tetragonal francium magnesium hydride (Fr<sub>2</sub>MgH<sub>4</sub>) (space group I4/mmm, #139) by SOGGA → theoretical band gap 2.52 eV
Li5TlO4 (space group P2/m) by HSE06 → theoretical band gap 3.33 eV
monoclinic scandium indium aluminum nitride (Sc<sub>3</sub>In<sub>3</sub>Al<sub>2</sub>N<sub>8</sub>) (space group P2/m, #10) by HSE06 → theoretical band gap 3.15 eV
Ti2Se (space group P63/mmc) by OFR2 → theoretical band gap 0.00 eV
hexagonal Sr<sub>3</sub>Li<sub>3</sub>P<sub>2</sub>Sb (space group P-62m, #189) by HSE06 → theoretical band gap 1.76 eV
tetragonal manganese mercury selenide (MnHg<sub>3</sub>Se<sub>4</sub>) (space group P-42m, #111) by r²SCAN+rVV10 (remark: doubtful: the gap is so narrow that the bands may be crossed or inverted) → theoretical band gap 0.04 eV
cubic scandium nickel arsenide (ScNiAs) (space group F-43m, #216), -1.5% biaxial strain in the (001) plane by PBEsol → theoretical band gap 0.43 eV
CaGeS2 (space group Pm), on the lattice of CaGeSe2 by DD-PBE0 → theoretical band gap 1.40 eV